We ran r2SCAN on Zr at the Σ19(331)[11̄0] STGB in fcc Cu (substituting on the most compressed Cu site, one solute atom per 1.11 nm²) (remark: this method missed its lab check) and found that its segregation energy from substitutional solution in bulk copper (negative when the solute is bound) is 0.22 eV. When Ag at the coincidence-site interface formed by joining Cu(111) to Mo(110) (one solute atom per 1.11 nm², matched at 10:8 surface cells, rotated by 5.3°, Mo strained by 0.3% and -1.7%) is calculated with RPBE (remark: not checked against measurements; an idealized interface, with no sites tried inside the Mo), the segregation energy at the most stable site, relative to a substitutional site in bulk Cu (negative = favorable segregation) is -0.15 eV.